First-principles data

compound  space group  case  functional  result
MgCdGe2As4  P2221  2 + 2 superlattice  HSEsol  theoretical band gap 0.90 eV
Co3Ta  I4/mmm, no. 139  -  PBE  density of states within about 0.4 eV of the Fermi level 1.122 states/eV per atom; spin polarisation near the Fermi level -31.86 %; largest spin moment on one atom 0.942 μB